We ran r²SCAN on CuZnGe2O6 (C2/c) (remark: has imaginary modes) and found that its maximum imaginary frequency in the phonon spectrum (given as negative) is -53 cm⁻¹, its upper limit of the phonon spectrum is 867 cm⁻¹ and its highest LO phonon frequency at Γ is 847 cm⁻¹.
When SrFeF6 (R-3m) is calculated with r2SCAN+U (remark: has imaginary modes), the maximum imaginary frequency in the phonon spectrum (given as negative) is -419 cm⁻¹.
When CsNbO9S2 (Pnma) is calculated with r²SCAN (remark: has imaginary modes), the maximum imaginary frequency in the phonon spectrum (given as negative) is -30 cm⁻¹, the upper limit of the phonon spectrum is 1365 cm⁻¹ and the highest LO phonon frequency at Γ is 1364 cm⁻¹.
We ran r²SCAN on kagome Sn6V6Lu (remark: has imaginary modes) and found that its maximum imaginary frequency in the phonon spectrum (given as negative) is -17 cm⁻¹ and its upper limit of the phonon spectrum is 319 cm⁻¹.
When cesium zinc phosphate (Pna21) is calculated with r²SCAN (remark: has imaginary modes), the maximum imaginary frequency in the phonon spectrum (given as negative) is -30 cm⁻¹, the upper limit of the phonon spectrum is 1165 cm⁻¹ and the highest LO phonon frequency at Γ is 1165 cm⁻¹.
We ran r²SCAN on Zn6La2Sr (P6/mmm) (remark: has imaginary modes) and found that its maximum imaginary frequency in the phonon spectrum (given as negative) is -51 cm⁻¹ and its upper limit of the phonon spectrum is 181 cm⁻¹.
We ran r2SCAN+rVV10 on Bi4Ba7O (C2/m) (remark: has imaginary modes) and found that its maximum imaginary frequency in the phonon spectrum (given as negative) is -119 cm⁻¹, its upper limit of the phonon spectrum is 428 cm⁻¹ and its highest LO phonon frequency at Γ is 428 cm⁻¹.
When AgYSrTe3 (Cmcm) is calculated with r2SCAN+rVV10 (remark: has imaginary modes), the maximum imaginary frequency in the phonon spectrum (given as negative) is -9 cm⁻¹, the upper limit of the phonon spectrum is 186 cm⁻¹ and the highest LO phonon frequency at Γ is 186 cm⁻¹.
We ran r²SCAN on YSc3(BO3)4 (R32) (remark: has imaginary modes) and found that its maximum imaginary frequency in the phonon spectrum (given as negative) is -42 cm⁻¹, its upper limit of the phonon spectrum is 1420 cm⁻¹ and its highest LO phonon frequency at Γ is 1420 cm⁻¹.
When Cr2BiAgO8 (P-3m1) is calculated with r²SCAN (remark: has imaginary modes), the maximum imaginary frequency in the phonon spectrum (given as negative) is -56 cm⁻¹, the upper limit of the phonon spectrum is 1049 cm⁻¹ and the highest LO phonon frequency at Γ is 1048 cm⁻¹.
We ran r²SCAN on VGd3O7 (C2221) (remark: has imaginary modes) and found that its maximum imaginary frequency in the phonon spectrum (given as negative) is -305 cm⁻¹, its upper limit of the phonon spectrum is 800 cm⁻¹ and its highest LO phonon frequency at Γ is 800 cm⁻¹.
We ran r2SCAN+rVV10 on MgGe2Te3 (Immm) (remark: has imaginary modes) and found that its maximum imaginary frequency in the phonon spectrum (given as negative) is -82 cm⁻¹, its upper limit of the phonon spectrum is 214 cm⁻¹ and its highest LO phonon frequency at Γ is 214 cm⁻¹.
We ran r²SCAN on SrSiS3 (C2/m) (remark: has imaginary modes) and found that its maximum imaginary frequency in the phonon spectrum (given as negative) is -45 cm⁻¹, its upper limit of the phonon spectrum is 643 cm⁻¹ and its highest LO phonon frequency at Γ is 643 cm⁻¹.
When zinc metasilicate (Ibam) is calculated with r²SCAN (remark: has imaginary modes), the maximum imaginary frequency in the phonon spectrum (given as negative) is -19 cm⁻¹, the upper limit of the phonon spectrum is 1142 cm⁻¹ and the highest LO phonon frequency at Γ is 1142 cm⁻¹.
When TaCu2SmSr2O8 (P4/mmm) is calculated with r²SCAN (remark: has imaginary modes), the maximum imaginary frequency in the phonon spectrum (given as negative) is -197 cm⁻¹, the upper limit of the phonon spectrum is 1002 cm⁻¹ and the highest LO phonon frequency at Γ is 747 cm⁻¹.
When K3CaCO7P (P21/m) is calculated with r²SCAN (remark: has imaginary modes), the maximum imaginary frequency in the phonon spectrum (given as negative) is -32 cm⁻¹, the upper limit of the phonon spectrum is 1540 cm⁻¹ and the highest LO phonon frequency at Γ is 1540 cm⁻¹.